First-principles data

AlCr2C MAX phase; HSEsol; Debye temperature (ΘD): 707 K; vs measured: Debye temperature = 644 K (211 MAX phase, from elastic constants)
C40 VSi2; HSE06; Debye temperature (ΘD): 839 K; vs measured: Debye temperature = 665 K (calorimetric, low-temperature specific heat)
AlNaGe in P4/nmm, no. 129; PBE0; Debye temperature (ΘD): 326 K
V2NaO4 in C2/c, no. 15; B3LYP; Debye temperature (ΘD): 483 K